Calculated properties

At the r2SCAN+rVV10 level, chalcopyrite CuBTe₂ shows a density of 6.40 g/cm³, an energy above competing phases of 138 meV/atom and a cohesive energy of 3.76 eV/atom.